With EAM (force field), we obtain for TaW5Au2 in P-4m2 a polycrystalline shear wave velocity of 2.508 km s⁻¹ and a Debye temperature ΘD from the average sound velocity of 323.9 K.

Calculations on Pd₆Ga₆AlCd₂ in R3̄, No. 148 with MACE-MPA-0 (machine-learned potential) yield a polycrystalline shear wave velocity of 1.834 km s⁻¹ and a Debye temperature ΘD from the average sound velocity of 236.0 K.

With MACE-MPA-0 (machine-learned potential), we obtain for Sc₈In₂AlGa in Imm2, No. 44 a polycrystalline shear wave velocity of 3.211 km s⁻¹ and a Debye temperature ΘD from the average sound velocity of 376.7 K.

Calculations on In₆P₄SbAs in C222, No. 21 with GFN1-xTB (tight binding) yield a polycrystalline shear wave velocity of 1.746 km s⁻¹ and a Debye temperature ΘD from the average sound velocity of 193.6 K.